BiCl6Ga (R-3), on the lattice of BiAlCl6 | RS-DDH | calculated bandgap energy: 4.04 eV
CsCl-type CoSi (Pm-3m), +0.8% uniaxial strain along [001] | WC | magnetic moment: 0.25 μB per atom
Cs2ZnClI3 (Immm), on the lattice of Cs2CdClI3 | r2SCAN | hole effective mass (harmonic mean over directions): 3.856 m_e
AsFeO6Sr2 (I4/m), spins alternating (001) planes | GW (G0W0@r2SCAN) | 589 nm extinction coefficient: 0.000